First-principles data

ordered Sn<sub>0.5</sub>Si<sub>0.5</sub>O<sub>2</sub> [Cmmm], pressure: 5 GPa | r2SCAN meta-GGA | calculated VBM–CBM gap: 3.2 eV
CsLi2BiBr6 [R-3], +0.5% biaxial strain in the (10-10) plane | HSE06 hybrid DFT | calculated minimum direct energy gap: 4.309 eV
Ti<sub>6</sub>Nb<sub>3</sub>Ni<sub>2</sub>Pd [Cmmm] | MACE-MPA-0 (machine-learned potential) | bulk modulus: 137 GPa
Mg<sub>2</sub>Pb<sub>2</sub>SnS<sub>5</sub> [R3m], +2.4% uniaxial deformation along [0001] | r2SCAN meta-GGA | mean transverse normal strain: -0.755 %
Sr<sub>2</sub>Zn<sub>2</sub>O<sub>2</sub>SeTe [P3m1] | DFT (PBEsol) | lowest optical phonon frequency at Γ (imaginary shown as negative): 46.35 cm-1
Al4NPAs2 [Amm2] | r2SCAN meta-GGA | lowest optical phonon frequency at Γ (imaginary shown as negative): 88.39 cm-1
ZrNbMo<sub>2</sub>Ge<sub>2</sub> [P4mm] | r2SCAN meta-GGA | atomic volume: 17 A^3/atom
Pb5SnTe6 [C2/m], +2.25% biaxial strain in the (100) plane, other dimensions held | DFT (PBEsol) (remark: without LO-TO splitting) | highest optical phonon frequency at Γ: 100 cm-1
Ti<sub>2</sub>Se [P6<sub>3</sub>/mmc] | HSE06 hybrid DFT | density of states N(E) averaged over approximately E<sub>F</sub> ± 0.2 eV: 0.432 states/eV per atom
K<sub>2</sub>GaF<sub>5</sub> [P4/mmm], at the lattice parameters of K<sub>2</sub>AlF<sub>5</sub> | r2SCAN+D3(BJ)-ATM | ε<sub>s</sub>: 5
AlInSiS [Cc] | PET-MAD-S 1.6 (machine-learned potential) | atomic volume: 24 A^3/atom
MoNb<sub>2</sub>N<sub>3</sub> [P6<sub>3</sub>/mmc] | DFT (PBEsol) | bulk modulus: 350 GPa
Li<sub>2</sub>SnGeSeS<sub>3</sub> [Cm] | DFT (PBEsol) | directionally averaged hole effective mass (harmonic mean): 0.589 m_e | G<sub>H</sub>: 13.91 GPa | polycrystalline Young's modulus (Hill): 35.44 GPa | maximum phonon frequency at Γ (simulation cell): 395.9 cm-1 | Poisson's ratio (Voigt–Reuss–Hill average): 0.274 | longitudinal wave speed c<sub>L</sub> in a polycrystal: 3.460 km s⁻¹
Pb<sub>7</sub>SnSe<sub>8</sub> [P4/mmm] | PET-OMat-S (machine-learned potential) | lowest optical phonon frequency at Γ (imaginary shown as negative): -58.94 cm-1
LaCuSnS<sub>3</sub> [P2<sub>1</sub>/m] | DFT (PBEsol) | lowest optical phonon frequency at Γ (imaginary shown as negative): 44.10 cm-1 | average high-frequency dielectric constant: 9.447 | isotropically averaged refractive index n(λ → ∞): 3.074
NbIO<sub>4</sub>F<sub>2</sub> [P1] | rVV10 | formation energy from the elements: -1.9 eV atom⁻¹
ZrSnS<sub>2</sub>Te<sub>2</sub> [P3m1], +0.75% uniaxial deformation along [11-20] | DFT-LDA | atomic volume: 26 A^3/atom
KSr<sub>2</sub>Nb<sub>3</sub>O<sub>10</sub> [P4/mmm] | SevenNet-l3i5 (machine-learned potential) | lowest optical phonon frequency at Γ (imaginary shown as negative): -63.87 cm-1
BaSrW<sub>2</sub>O<sub>8</sub> [I-4] | r2SCAN meta-GGA | crystal density: 6.327 g/cm^3 | average nearest-neighbour interatomic distance: 1.931 Å | unit-cell parameter a: 5.545 Å | lattice constant c: 12.30 Å | average distance d<sub>avg</sub> from Ba to the 8 nearest atoms: 2.724 Å | average distance d<sub>avg</sub> from Sr to the 8 nearest atoms: 2.648 Å
YTaSbO [P4/nmm] | TM | formation energy from the elements: -1.7 eV atom⁻¹
NaRhSSe [R3m] | PET-OMAD-S (machine-learned potential) | elastic stiffness coefficient c<sub>44</sub>: 16.25 GPa | Poisson's ratio (Voigt–Reuss–Hill average): 0.245 | longitudinal wave speed c<sub>L</sub> in a polycrystal: 4.062 km s⁻¹ | polycrystalline transverse sound velocity: 2.360 km s⁻¹ | elastic Debye temperature θ<sub>D</sub>: 293.1 K
Ni3Pd [I4/mmm] | HSE06 hybrid DFT | calculated VBM–CBM gap: 0.0 eV
CsRb<sub>2</sub>NbSe<sub>3</sub>Te [Cm] | DFT (PBEsol) (remark: doubtful: the cell and its end members may not have kept one structure) | E<sub>mix</sub> (ref. Rb<sub>3</sub>NbSe<sub>3</sub>Te and Cs<sub>3</sub>NbSe<sub>3</sub>Te, both R3m): -1.084 meV/atom
ordered Zr<sub>0.5</sub>Ti<sub>0.5</sub>O<sub>2</sub> [C2], under biaxial strain of -1.5% in the (001) plane | r2SCAN meta-GGA | lowest optical phonon frequency at Γ (imaginary shown as negative): 85.66 cm-1 | κ<sub>l</sub>,avg (300 K): 4.198 W/m-K | average lattice thermal conductivity of the isotopically pure crystal at 300 K: 4.206 W/m-K